| formula | case | theory | remark | result |
|---|---|---|---|---|
| α-cristobalite SiO2(101) surface with 4.9 single silanol groups per nm² | band of the O-H stretch of OH bonded to Hf and Si (one mode per cell) at the reacting site after the step Hf-O-H* + SiH3(NiPr2) → Hf-O-SiH3* + HNiPr2 (earlier: HfCl4 binds at O-H and loses Cl as HCl, then H2O replaces the grafted group's Cl with OH, releasing HCl (three times)), slab model with a cell area of 1.6 nm² | r2SCAN+rVV10 | such values missed their lab check in r2SCAN+rVV10; the product may have lower forms | harmonic wavenumber 3694 cm-1; anharmonic wavenumber (Morse estimate) 3503 cm-1; harmonic wavenumber with D in place of H 2689 cm-1 |
| H/Si(100)-(2×1) at 1 ML coverage (one H on each dimerized Si) | band of the Si-H stretch of SiH bonded to three Si (5 modes per cell) at the reacting site before the step Si-H* + MoCl5 → Si-MoCl4* + HCl, slab model with a cell area of 1.2 nm² | r2SCAN+rVV10 | - | harmonic wavenumber (intensity-weighted mean) 2157 cm-1; anharmonic wavenumber (Morse estimate) 2076 cm-1; harmonic wavenumber with D in place of H 1552 cm-1 |